Relaxed structures from a DFT study of the aqueous equilibrium [Ga(H2O)6]³⁺ + C6H18N4 ⇌ [Ga(C6H19N4)(OH)(H2O)2]³⁺ + 3 H2O; ligand, in any protonation state: triethylenetetramine

They can include metastable forms and fragments. Learned potentials proposed many of the starting structures.

A dissolved species (6 C, 1 Ga, 24 H, 4 N and 3 O atoms, charge +3, singlet), relaxed in B3LYP-D4 in a continuum of water:
38
pbc="F F F"
Ga 0.793 0.568 0.285
N -0.816 1.721 -0.387
C -1.961 1.642 0.554
C -1.438 1.385 1.965
N -0.466 0.264 1.933
C -1.097 -1.078 1.825
C -0.154 -2.032 1.11
N 0.29 -1.439 -0.182
C -0.645 -1.71 -1.312
C 0.037 -1.752 -2.671
N 0.439 -0.414 -3.191
H -1.103 1.433 -1.326
H -0.493 2.689 -0.483
H -2.607 0.819 0.222
H -2.552 2.567 0.534
H -2.272 1.154 2.645
H -0.912 2.269 2.348
H 0.105 0.296 2.782
H -1.345 -1.461 2.825
H -2.032 -0.978 1.26
H -0.649 -2.999 0.938
H 0.743 -2.208 1.717
H 1.189 -1.872 -0.414
H -1.096 -2.702 -1.159
H -1.464 -0.976 -1.301
H 0.943 -2.374 -2.634
H -0.655 -2.196 -3.398
H 0.929 -0.508 -4.089
H -0.382 0.182 -3.356
O 1.884 0.741 -1.241
O 2.407 -0.319 1.338
O 1.53 2.313 1.264
H 2.125 1.663 -1.418
H 1.08 0.1 -2.506
H 2.519 -0.123 2.283
H 3.263 -0.129 0.918
H 2.481 2.283 1.463
H 1.378 3.183 0.856

A dissolved species (6 C, 1 Ga, 22 H, 4 N and 2 O atoms, charge +3, singlet), relaxed in B3LYP-D4 in a continuum of water:
35
pbc="F F F"
Ga 0.464 0.001 0.665
N 0.435 -2.062 0.727
C 0.432 -2.626 -0.649
C 1.176 -1.68 -1.588
N 0.733 -0.275 -1.384
C -0.52 0.135 -2.077
C -1.761 -0.1 -1.211
N -1.544 0.316 0.203
C -1.865 1.729 0.54
C -0.7 2.649 0.189
N 0.566 2.061 0.702
H -0.373 -2.404 1.255
H 1.261 -2.382 1.242
H 0.91 -3.614 -0.662
H -0.612 -2.753 -0.96
H 2.253 -1.708 -1.374
H 1.019 -1.982 -2.633
H 1.485 0.338 -1.708
H -0.628 -0.417 -3.022
H -0.416 1.198 -2.322
H -2.024 -1.164 -1.192
H -2.613 0.448 -1.639
H -2.122 -0.284 0.796
H -2.056 1.762 1.621
H -2.775 2.05 0.014
H -0.601 2.768 -0.897
H -0.867 3.643 0.623
H 1.365 2.413 0.164
H 0.727 2.35 1.671
O 2.5 -0.112 1.048
O 0.088 0.069 2.708
H 2.773 -0.471 1.911
H 3.062 0.667 0.887
H -0.623 -0.499 3.055
H 0.852 -0.061 3.296

A dissolved species (6 C, 1 Ga, 22 H, 4 N and 2 O atoms, charge +3, singlet), relaxed in B3LYP-D4 in a continuum of water:
35
pbc="F F F"
Ga 0.078 1.58 -0.714
N -0.343 1.912 -2.64
C 0.175 0.742 -3.408
C 1.472 0.277 -2.762
N 1.248 0.006 -1.304
C 0.821 -1.405 -1.053
C 0.716 -1.762 0.424
N -0.67 -1.591 0.964
C -0.79 -1.68 2.455
C -0.295 -0.445 3.188
N -1.211 0.724 3.039
H 0.115 2.778 -2.947
H -1.348 2.044 -2.8
H -0.59 -0.045 -3.372
H 0.347 1.018 -4.457
H 2.235 1.065 -2.833
H 1.854 -0.625 -3.259
H 2.146 0.139 -0.826
H 1.579 -2.056 -1.51
H -0.129 -1.584 -1.575
H 1.401 -1.15 1.026
H 0.983 -2.815 0.573
H -1.27 -2.317 0.552
H -0.206 -2.549 2.783
H -1.849 -1.869 2.681
H -0.231 -0.682 4.257
H 0.699 -0.126 2.848
H -1.32 1.002 2.031
H -0.85 1.536 3.555
O 1.116 2.89 -0.006
O -1.349 0.972 0.276
H 0.892 3.072 0.919
H -2.212 1.096 -0.148
H -2.148 0.518 3.411
H -1.067 -0.672 0.632

A dissolved species (6 C, 1 Ga, 22 H, 4 N and 2 O atoms, charge +3, singlet), relaxed in B3LYP-D4 in a continuum of water:
35
pbc="F F F"
Ga 0.057 0.253 0.861
N 1.447 -0.579 2.067
C 2.669 0.268 2.029
C 2.94 0.642 0.579
N 1.703 1.215 -0.012
C 1.583 1.064 -1.482
C 0.96 -0.292 -1.792
N -0.318 -0.45 -1.028
C -1.472 0.145 -1.772
C -2.798 0.193 -1.036
N -3.335 -1.153 -0.673
H 1.663 -1.535 1.759
H 1.085 -0.663 3.023
H 2.473 1.163 2.635
H 3.525 -0.27 2.459
H 3.771 1.357 0.507
H 3.208 -0.258 0.007
H 1.647 2.208 0.232
H 2.565 1.147 -1.969
H 0.949 1.881 -1.852
H 1.626 -1.107 -1.478
H 0.769 -0.397 -2.868
H -0.484 -1.458 -0.934
H -1.579 -0.413 -2.715
H -1.215 1.182 -2.022
H -2.743 0.776 -0.109
H -3.531 0.667 -1.699
H -4.3 -1.076 -0.325
H -2.776 -1.583 0.082
O -1.351 -1.213 1.539
O -0.858 1.697 1.492
H -1.692 1.462 1.927
H -1.016 -2.116 1.689
H -3.353 -1.796 -1.478
H -1.818 -0.963 2.356

A dissolved species with 12 outer waters (6 C, 1 Ga, 48 H, 4 N and 15 O atoms, charge +3, singlet), relaxed in B3LYP-D4 in a continuum of water:
74
pbc="F F F"
Ga -0.563 -0.114 0.769
N -2.003 1.028 -0.272
C -3.246 1.185 0.517
C -2.939 1.048 2.008
N -2.089 -0.142 2.228
C -2.823 -1.43 2.163
C -1.895 -2.529 1.667
N -1.249 -2.117 0.394
C -2.083 -2.417 -0.803
C -1.28 -2.641 -2.077
N -0.732 -1.4 -2.68
H -2.234 0.654 -1.196
H -1.568 1.937 -0.457
H -3.946 0.402 0.196
H -3.72 2.157 0.32
H -3.876 0.973 2.581
H -2.385 1.924 2.368
H -1.63 -0.07 3.144
H -3.226 -1.69 3.152
H -3.671 -1.317 1.476
H -2.456 -3.465 1.531
H -1.098 -2.711 2.399
H -0.38 -2.652 0.31
H -2.635 -3.351 -0.615
H -2.83 -1.624 -0.941
H -0.439 -3.322 -1.886
H -1.935 -3.111 -2.822
H -0.109 -1.613 -3.473
H -1.488 -0.76 -3.007
O 0.689 -0.256 -0.644
O 0.712 -0.984 2.125
O 0.085 1.709 1.494
H 1.202 0.556 -0.827
H -0.146 -0.868 -1.979
H 0.48 -0.795 3.076
H 1.683 -0.813 2.017
H 0.976 1.755 1.938
H 0.094 2.409 0.793
O -2.652 0.595 -3.276
H -3.203 0.591 -4.072
H -2.002 1.338 -3.39
O -0.723 2.486 -3.37
H 0.103 2.017 -3.625
H -0.556 2.802 -2.458
O 2.446 1.915 2.726
H 3.008 2.652 2.443
H 2.927 1.083 2.48
O 1.82 -1.533 -4.052
H 2.151 -1.817 -3.163
H 2.386 -1.973 -4.704
O 1.683 1.193 -4.022
H 2.168 1.556 -4.779
H 1.762 0.207 -4.095
O 1.358 1.763 5.247
H 0.866 2.58 5.423
H 1.796 1.907 4.374
O 0.076 3.301 -0.695
H 0.967 2.974 -0.982
H 0.153 4.263 -0.606
O 2.444 -2.045 -1.44
H 2.28 -2.927 -1.073
H 1.744 -1.44 -1.046
O 4.577 -0.726 -0.385
H 3.861 -1.237 -0.841
H 4.615 0.124 -0.85
O 2.254 1.955 -1.481
H 3.19 2.112 -1.29
H 2.192 1.723 -2.441
O -0.193 -0.339 4.54
H -0.197 -1.001 5.247
H 0.336 0.429 4.883
O 3.371 -0.499 2.007
H 3.89 -1.011 2.645
H 3.856 -0.564 1.138

A dissolved species with 12 outer waters (6 C, 1 Ga, 46 H, 4 N and 14 O atoms, charge +3, singlet), relaxed in B3LYP-D4 in a continuum of water:
71
pbc="F F F"
Ga -0.567 0.365 -0.966
N -1.195 -1.558 -1.463
C -1.303 -1.714 -2.935
C -0.344 -0.754 -3.639
N -0.429 0.602 -3.051
C -1.549 1.458 -3.507
C -2.801 1.287 -2.636
N -2.478 1.211 -1.19
C -2.471 2.489 -0.446
C -1.167 3.25 -0.688
N -0.009 2.33 -0.573
H -2.107 -1.738 -1.026
H -0.537 -2.237 -1.071
H -1.077 -2.747 -3.235
H -2.341 -1.505 -3.223
H 0.691 -1.096 -3.508
H -0.565 -0.726 -4.717
H 0.453 1.097 -3.224
H -1.804 1.234 -4.554
H -1.197 2.496 -3.47
H -3.321 0.357 -2.896
H -3.494 2.119 -2.83
H -3.147 0.567 -0.75
H -2.57 2.241 0.62
H -3.329 3.114 -0.736
H -1.156 3.687 -1.694
H -1.081 4.075 0.032
H 0.732 2.606 -1.228
H 0.399 2.37 0.364
O 1.329 -0.298 -0.904
O -0.827 0.085 0.997
H 1.468 -1.151 -0.409
H 2.056 0.345 -0.642
H -1.463 -0.612 1.337
H 0 0.037 1.561
O 3.178 1.475 -0.334
H 4.013 1.017 -0.088
H 2.871 1.94 0.484
O -2.438 -1.766 1.976
H -1.758 -2.477 2.05
H -2.602 -1.468 2.904
O 0.095 -1.702 4.423
H 0.024 -2.416 3.741
H 0.603 -2.08 5.157
O 2.082 2.313 -2.753
H 2.654 2.083 -1.988
H 2.519 3.057 -3.191
O -3.92 -1.183 -0.234
H -4.799 -1.588 -0.276
H -3.534 -1.463 0.628
O 3.529 -1.416 1.96
H 3.965 -1.869 2.697
H 4.244 -0.951 1.461
O 5.38 -0.018 0.473
H 6.081 0.44 0.964
H 5.842 -0.525 -0.214
O -0.243 -3.385 2.273
H 0.437 -3.163 1.588
H -0.245 -4.351 2.346
O -2.559 -0.979 4.605
H -2.633 -0.019 4.713
H -1.595 -1.175 4.689
O 1.651 -2.593 0.44
H 2.417 -2.302 0.999
H 1.987 -3.308 -0.122
O 2.273 2.515 2.035
H 1.805 1.724 2.389
H 1.653 3.254 2.126
O 1.259 0.033 2.63
H 2.071 -0.46 2.367
H 0.893 -0.48 3.388
